First-principles data

aluminum nitride (AlN) [P63mc, no. 186], interstitial carbon at an a-type threading edge dislocation (TED), Burgers vector 1/3⟨11-20⟩, line along [0001], glide plane (1-100), core structure: 4 ring, one defect per 10.0 Å of line by HSE06 on r2SCAN geometries (remark: not checked against measurements) => most stable charge state (at the core, Fermi level at mid-gap) 0.00 e, most stable charge state (in the bulk, Fermi level at mid-gap) 0.00 e, transition level above the bulk valence band (+2/+1, at the core) 2.59 eV, transition level above the bulk valence band (+1/0, at the core) 2.66 eV, transition level above the bulk valence band (0/-1, at the core) 2.85 eV, transition level above the bulk valence band (-1/-2, at the core) 3.56 eV
silicon carbide (SiC) [F-43m, no. 216], B interstitial at the C-core 90° Shockley partial dislocation, Burgers vector 1/6⟨112⟩, line along ⟨110⟩, glide plane (111), core structure: glide set, with the double-period reconstruction, one defect per 12.3 Å of line by HSE06 on r2SCAN geometries (remark: not checked against measurements) => most stable charge state (at the core, Fermi level at mid-gap) 1 e, most stable charge state (in the bulk, Fermi level at mid-gap) 3 e, transition level above the bulk valence band (+1/-1, at the core) 1.64 eV, transition level above the bulk valence band (+3/+2, in the bulk) 1.39 eV, transition level above the bulk valence band (+2/+1, in the bulk) 1.58 eV
InP [F-43m], Mn on In's site at the In core of the 90° Shockley partial, Burgers vector 1/6⟨112⟩, line along ⟨110⟩, glide plane (111), core structure: glide set, with the double-period reconstruction, one defect per 16.7 Å of line by HSE06 on r2SCAN geometries (remark: not checked against measurements) => most stable charge state (at the core, Fermi level 64% of the way up the gap) 1 e, most stable charge state (in the bulk, Fermi level 64% of the way up the gap) -1 e, transition level above the bulk valence band (0/-1, in the bulk) 0.11 eV
an extra Ni atom in amorphous Si4O5N2, Fermi level at mid-gap by r2SCAN+rVV10 on r2SCAN geometries (remark: not checked against measurements; a learned potential made the glass) => most stable charge state 0.00 e